First-principles data

* a free-standing (100) film of 6 cation layers cut from non-polar orthorhombic (Pbcn) HfO2, indexed on a 4.9 × 5.7 × 5.2 Å cell, with 1 HF taken up on each face per 30 Å² cell: HSE06 on r2SCAN+rVV10 geometries (remark: not checked against measurements; sensitive to the arrangement of H) magnitude of the difference between its faces' vacuum levels 0.01 eV, change in ionisation energy from the bare film (from the bulk band edge, mean of both faces) 0.28 eV
* slab model of the monoclinic ZrO2 (111) surface (P21/c, free-standing, 5 cation layers), with 3 adsorbed H2O per face in a 49 Å² surface unit cell: LDA on r2SCAN+rVV10 geometries (remark: not checked against measurements; sensitive to the arrangement of H) magnitude of the difference between its faces' vacuum levels 0.00 eV